DFT results

Ba2LaNb5O15 [P4/mbm] | r2SCAN meta-GGA | Ba 5d PDOS at E_F (states/eV/Ba atom) 0.018 | La 5d PDOS at E_F (states/eV/La atom) 0.028 | La 4f PDOS at E_F (states/eV/La atom) 0.063 | Nb 4d PDOS at E_F (states/eV/Nb atom) 0.59 | O 2p PDOS at E_F (states/eV/O atom) 0.028
Ge4 Pt1 Rh1 [C2/c] | r2SCAN meta-GGA | Rh 4d PDOS at E_F (states/eV/Rh atom) 0.25 | Pt 5d PDOS at E_F (states/eV/Pt atom) 0.11 | Ge 4s PDOS at E_F (states/eV/Ge atom) 0.039 | Ge 4p PDOS at E_F (states/eV/Ge atom) 0.33
Co4 Ir1 [Imma] | r2SCAN meta-GGA | Co 3d PDOS at E_F (states/eV/Co atom) 0.66 | Ir 5d PDOS at E_F (states/eV/Ir atom) 0.38
Au3 Pd2 Sn8 [P2/m] | r2SCAN meta-GGA | Pd 4d PDOS at E_F (states/eV/Pd atom) 0.13 | Au 5d PDOS at E_F (states/eV/Au atom) 0.062 | Sn 5s PDOS at E_F (states/eV/Sn atom) 0.053 | Sn 5p PDOS at E_F (states/eV/Sn atom) 0.45